bare Rh(111) slab, surface Rh atom (bonded to 9 Rh, and to O of the adsorbate; 0.1 Å above the adsorbate-free surface's top heavy atom) beside reacted AlMe2(OiPr) (split into C4H10AlO (on Rh) and CH3 (on Rh)), coverage 1.01 × 10¹⁴ cm⁻²; r²SCAN on r²SCAN+rVV10 geometries (remark: other products may be lower); Rh Bader charge (ground state) 0.12 e; Bader atomic charge q(Rh) in the core-hole final state, hole charge counted -0.01 e